[LC-ωPBE-D3(BJ)/SMD//B3LYP-D4 with no outer waters] aqueous conversion of [Fe(C6H5O7)(H2O)3] (octahedral, sextet, ligand bound by 1 alcohol O and 2 carboxyl O, protonated at carboxyl O) to [Fe(C6H6O7)(OH)(H2O)2] (octahedral, sextet, ligand bound by 1 alcohol OH and 2 carboxyl O, protonated at carboxyl O and coordinated alcohol O), balanced by liquid water; ligand, in any protonation state: citrate (remark: not checked against measurements): standard Gibbs free energy change at 25 °C = 16.4 kJ/mol
[TASK] LuPt2Si2 (I4/mmm, tetragonal) (remark: not checked against measurements; the lattice has imaginary phonons at 295 K in one or more functionals): total Fermi surface area, summed over both spins = 27.1 Å⁻², mean Fermi velocity vF = 6.70 ×10⁵ m/s, DOS at EF = 0.473 states/(eV atom)
[transition-state theory on r²SCAN+rVV10] model native oxide of Cu: Cu2O(100), bridging OH coverage 5.6 per nm², tetrakis(dimethylamido)molybdenum adsorbed, lateral cell area 1.43 nm², under 10 Pa of gas (remark: not checked against measurements): log10 of the equilibrium fractional coverage by the intact molecule at 250 °C, ignoring reactions = -4.0
[DD-RSH-CAM] ordered Hf0.5Zr0.5O2 (Cmmm, orthorhombic), point defect Gd_Zr (remark: a lower state may be missing; this method missed its lab check; 4f levels left out): (0/−1) thermodynamic transition level above the valence band edge = 1.30 eV, (0/−1) thermodynamic transition level below the conduction band edge = 5.15 eV
[RPBE + defect scattering theory] hafnium disilicide (Cmcm, orthorhombic), point defect Si_Hf (remark: not checked against measurements): direction-averaged residual resistivity per atomic percent in the dilute limit = 17.6 μΩ cm per at.%
[ωB97M-V//ωB97X-D3(BJ)] the gas-phase dissociative electron attachment e⁻ + MoCp(NO) → MoCp + NO⁻ (remark: not checked against measurements; a ground state's spin is unsure; spin-contaminated): 0 K thermochemical threshold energy = 3.01 eV
[r²SCAN on HSE06 geometries] indium gallium zinc oxide (P2/m, monoclinic), W_In–v_Ga center, Ga and Zn ordered in rows, charge +2, spin 1, on the In site with 6 O at a mean 2.19 Å, about C1 symmetry, nucleus: Ga with 5 O at 1.82 to 2.16 Å, 2.16 Å from the atom with the most spin: ⁶⁹Ga nuclear quadrupole coupling eQV_zz/h = -14.4 MHz, Voronoi atomic spin population ρ = -0.007 electrons
[HISS] an interstitial O2 molecule in amorphous In-Ga-Zn oxide (In:Ga:Zn = 1:1:4), at a site beside a void where it rests at charge 0 as a triplet O2 molecule, with O bonded to Zn at 2.41 Å, and O bonded to Zn at 2.22 Å (remark: a learned potential made the glass; not checked against measurements, and a related check on crystals missed; one site in one model): U_eff = 1.22 eV